Computed values

FeSbF4 in C2/m
functional: r2SCAN+U
hull distance: 281 meV/atom
D_calc: 4.14 g/cm^3
heat of formation with spin-orbit effects included: -2.093 eV atom⁻¹

Nb2PtSe4S2 in C2/m
functional: r2SCAN+rVV10
intraband plasma frequency: 2.30 eV
rms Fermi velocity ⟨v_F²⟩^(1/2): 5.51 ×10⁵ m/s
figure of merit ρ_0λ: 54.9 ×10⁻¹⁶ Ω m²
smallest principal plasma frequency: 0.41 eV
largest intraband plasma frequency: 3.81 eV
ρλ product along the best axis: 21.2 ×10⁻¹⁶ Ω m²

BaAg2GaSn in P4/nmm
functional: r2SCAN
absorptive part of the interband relative permittivity at 3 eV: 7.4
absorptive part of the interband relative permittivity at 5 eV: 5.2

Cs2AgLuF6 in Fm-3m
functional: HSE06
calculated minimum vertical gap between the valence and conduction bands: 5.55 eV
calculated electronic band gap E_g with SOC included: 5.21 eV

Ca5MnBr12 in C2/m
functional: r2SCAN+U+rVV10
nearest-neighbour bond length d(Mn–Br): 2.73 angstrom
nearest-neighbour bond length d(Ca–Br): 2.88 angstrom

C9H6FNO3S in P-1
functional: r2SCAN+rVV10
second-order elastic constant C24: -1.5 GPa
second-order elastic constant C25: -1.0 GPa
second-order elastic constant C26: 1.4 GPa
second-order elastic constant C34: 10.4 GPa
second-order elastic constant C35: 5.4 GPa
second-order elastic constant C36: 0.5 GPa

Y2MgIn in P4/mmm
functional: r2SCAN
free-carrier plasma energy without interband screening: 3.54 eV
lowest unscreened intraband plasma energy over electric-field directions: 3.46 eV
lowest-energy plasmon: 12.14 eV
quasi-static Q_LSPR (−ε_1/ε_2) at 633 nm: 0.10
percentage of solar radiation absorbed by an opaque slab: 45 %
T_vis of a 10 nm film: 24 %

C10H11N3O4 in P-1
functional: r2SCAN+rVV10 shifted to the HSE06 gap
real part of the refractive index at 589 nm with the electric field 39° off the b axis: 1.53
n(589 nm) at 41° from the a axis: 1.86
refractive index (589 nm, 41° from c): 1.96